Crystal	Space group	Case	Functional	Remark	Result
p(2×2) asymmetric-dimer reconstruction of clean Ge(100)	-	Ru atom (bonded to 7 C, and to 3 Ge of the surface) of intact adsorbed Ru(EtCp)2, areal coverage of 0.78 per square nanometer	HSE06 ΔSCF on r²SCAN+rVV10 geometries	its lab check passed, but had no case like this; partly dissociated, with a bond stretched by over 18%; its calibration, in a metal, may not carry over; less sure for a transition metal in a compound	Ru 3d5/2 core-level binding energy (CLBE, from the surface's pre-adsorption vacuum level, aligned to one measured peak) 285.16 eV
the reaction CH3OH* → CH3O* + H* on Ru(0001) precovered with 2.9 PF3 per nm²	-	1.02 nm² cell	r²SCAN+rVV10//rev-vdW-DF2	not checked against measurements	reaction energy with each species adsorbed separately -0.56 eV
the reactant complex of the gas-phase protolysis Ru(acac)2(CO)2 + CH3CH(CH3)OH → Ru(CH3CH(CH3)O)(acac)(CO)2 + Hacac	-	singlet; Hacac: acetylacetone (enol), acac: acetylacetonate	ωB97X-D3(BJ)	-	ΔS(298 K, 1 bar) relative to separated reactants -177.6 J/(mol K); net Hirshfeld charge on the first reactant moiety 0.05 e
reaction Si2Cl6* → 2 SiCl3* on Si-terminated IrSi(011) (axes b < a < c) precovered with 5.1 F per nm²	-	simulation cell of 1.57 nm² in the surface plane	r²SCAN+rVV10//rev-vdW-DF2	the same calculation in rev-vdW-DF2 missed its lab check on clean surfaces' barriers; only an estimate, as no saddle converged; the clean surface's value is doubtful	transition-state energy relative to that on the clean surface, both referenced to the gas phase 1.88 eV
amorphous Ga-Zn oxide (Ga:Zn = 1:1)	-	Ga atom (bonded to 4 O; 3.22 Å from the defect) at interstitial H (charge -1; as H on metal; nearest metals Zn at 1.7 Å, Zn at 1.7 Å, Zn at 2.8 Å, Zn at 3.1 Å and Ga at 3.2 Å)	DFT-r2SCAN	not checked against measurements; a learned potential made the glass; usually not the lowest form at this charge; without the cell's charged background, about 0.2 eV higher per unit of positive charge; with the core hole its sign may differ	Ga 1s binding energy shift without final-state effects, relative to the Ga average in the defect-free film 0.01 eV; initial-state ΔBE(Ga 1s) vs. the same atom without the defect -0.02 eV
amorphous multicomponent oxide with In, Ga and Zn cations in a mole ratio of 2:3:1	-	Ga atom (neighbours O at 1.86, 1.87 and 1.87 Å; H at 1.64 Å; nearest metal Ga at 3.01 Å; 1.64 Å from the defect) at interstitial H (charge -1; as H on metal; nearest metals Ga at 1.6 Å, In at 1.9 Å, Ga at 2.9 Å, In at 3.3 Å and Ga at 3.4 Å)	HSE06 on r²SCAN geometries	such values missed their lab check; a learned potential made the glass; usually not the lowest form at this charge; includes a lasting rearrangement of the glass	⁷¹Ga quadrupole coupling C_Q (eQV_zz/h) -14.3 MHz; asymmetry parameter η of the electric field gradient tensor 0.52
bare Al(111) surface	-	reaction O2 → O* + O* (dissociative adsorption), 1.10 nm² slab cell	r²SCAN+rVV10	this method missed its lab check on barriers; no saddle was found	Ea from the start of the path 0.00 eV
the aqueous oxidation of the Ge-Ge bond of GeH(GeH3)(OH)-GeH3 (a cluster model of germanium) by peracetic acid with HF	-	3 further explicit waters, etchant at 1 mol/L, its parts already together, multistep oxidation	ωB97M-V/SMD//B3LYP-D4	this method missed its lab check; probably too high, as this functional overestimates saddles with a long O-O bond	electronic energy of the second transition state relative to the separated reactants (2 Ge-O bonds form, Ge-Ge breaks and O-O breaks) 59.1 kJ/mol
AlSb	F-43m	Ta on Al's site, neutral, 2 unpaired electrons	PBEsol (partly with r²SCAN force constants) + T-matrix and Boltzmann transport	the same calculation in r2SCAN missed its lab check; leaves out scattering by the defect's spin or reorientation	lattice heat conductivity for 1 × 10¹⁷ defects per cubic centimetre at 300 K 40.6 W/(m·K); κph (T = 300 K, n_def = 1 × 10¹⁸ cm⁻³) 39.2 W/(m·K); lattice thermal conductivity κl (300 K, 1e19 defects/cm³) 32.0 W/(m·K); κ_latt(300 K) at a defect concentration of 1×10²⁰ cm⁻³ 17.4 W/(m·K); phonon thermal conductivity at 300 K and a defect density of 1 × 10²¹ cm⁻³ 6.40 W/(m·K)
AlClI3(ads) → AlI3(ads) + Cl(ads) on Al/Cu-terminated η2-CuAl(001) in the b < c < a axis setting	-	-	harmonic transition-state theory on r²SCAN+rVV10//rev-vdW-DF2	the same calculation in rev-vdW-DF2 missed its lab check on barriers	decadic logarithm of the forward rate coefficient in s⁻¹ at 200 °C 12.1; decadic logarithm of the forward rate coefficient in s⁻¹ at 300 °C 12.2; decadic logarithm of the forward rate coefficient in s⁻¹ at 400 °C 12.2; log₁₀(k_−1/s⁻¹), reverse step, per site with θ = 1 for each reacting adsorbate, T = 300 °C 11.3
lone Fe atom adsorbed on Cl-covered Si(100)-2×1 (two Cl per dimer, one on each Si atom)	-	-	r²SCAN+rVV10	this method missed its lab check on metal adatoms; one such structure, met by chance	adsorption energy relative to the gas-phase atom after incorporation into or restructuring of the surface -3.225 eV
the reaction CCH2NH2* → CCHNH2* + H* on Co/Si-terminated CoSi2(110)	-	-	optB88-vdW//rev-vdW-DF2	not checked against measurements	reaction energy with each species adsorbed separately 0.11 eV
a-InGaZnO4 surface at a coverage of 6.9 OH/nm²	-	band of the wag of SiH2 bonded to N and O (one mode per cell) at the reacting site before the step O-SiH2(NHtBu)* + H2O → O-SiH2(OH)* + tBuNH2 (earlier: SiH2(NHtBu)2 binds at O-H and loses NHtBu as tBuNH2), lateral cell size 1.2 nm²	r²SCAN+rVV10	such values missed their lab check in r2SCAN+rVV10; one small patch, and a learned potential made the glass	harmonic vibrational wavenumber ν̃ 916 cm^-1
charge-compensated La/Y co-doped polar orthorhombic HfO2 (Pca2_1) with La on 3.12% and Y on 3.12% of cation sites and vacancies on 1.56% of O sites	-	mechanically free, single SQS configuration Hf30LaYO63, uniform polarization flip, spacer layers turn polar and polar layers turn into spacers	DFT-r2SCAN	not checked against measurements	energy of the switched state referenced to the as-built state, dopants staying on the same sites 16.4 meV per formula unit; spontaneous polarization Ps (half the switched charge along c) 46.4 μC/cm2
zinc blende GaN with Sr on 4.17% of the cation sites and Sn on 4.17% of the cation sites	-	stress-free, one quasi-random Ga44Sr2Sn2N48 cell	HSE06 on r²SCAN+rVV10 geometries	this method missed its lab check	calculated electronic band gap (counting any defect levels) 2.01 eV
amorphous In-Zn oxide (In:Zn = 1:5)	-	O atom (bonded to 4 Zn; 3.55 Å from the defect) at an O vacancy holding one H (charge +1; as H on metal; the missing O was bonded to 1 In and 3 Zn; nearest metals Zn at 2.0 Å, Zn at 2.2 Å, In at 2.6 Å, Zn at 2.7 Å and Zn at 3.2 Å)	DFT-r2SCAN	such values missed their lab check; a learned potential made the glass; the sign means little, as η is near 1	¹⁷O quadrupole coupling C_Q (eQV_zz/h) -1.52 MHz; asymmetry parameter η of the electric field gradient tensor 0.90